Simulation summary

WC predicts that Ge_{B} in LiBaBO3 in P2_1/c (1 out of 8) has a net spin magnetization integrated over the cell of 1 Bohr magnetons and a maximum local spin moment of 0.363 Bohr magnetons.